First-principles data

According to DFT (PBEsol), Rb2LuGaBrCl5 in P1 (remark: doubtful: the cell and its end members may not have kept one structure) has an energy of mixing from Rb2LuGaBr6 and Rb2LuGaCl6 in the R-3 structure of -1.668 meV/atom.